Calculated properties

crystal & symmetry & system & theory & remark & equilibrium activation energy of diffusion by Mo vacancies, from its most stable site (Mo-rich) [eV] & equilibrium activation energy of diffusion by Mo vacancies, from its most stable site (C-rich) [eV] \\
\hline
MoC & P-6m2 & dissolved Y, rich limits set by the pure elements or spontaneous vacancies, ignoring other compounds & r2SCAN & this method missed its lab check & 8.20 & 7.77 \\